1. Ge at the Σ3 (112)[1-10] symmetric tilt grain boundary in bcc Mo, most stable site, one solute atom per 0.73 nm²: r2SCAN shortest Ge-Mo distance from the solute 2.69 Å, Bader charge of the Ge solute -0.60 e, Voronoi volume of the Ge solute 15.9 Å³